{"compound": "antipolar Pbca ZrO2 (001) slab in vacuum (6 cation layers)", "system": "indexed with a = 10.1 Å, b = 5.3 Å, c = 5.1 Å, coverage of 2 HF per 53 Å² on each surface", "method": "r²SCAN+rVV10", "remark": "not checked against measurements", "mean cation Bader charge QB in cation layer 1 from the surface, averaged over the upper and lower faces [e]": 2.68, "mean cation Bader charge QB in cation layer 2 from the surface, averaged over the upper and lower faces [e]": 2.68, "mean cation Bader charge QB in cation layer 3 from the surface, averaged over the upper and lower faces [e]": 2.68}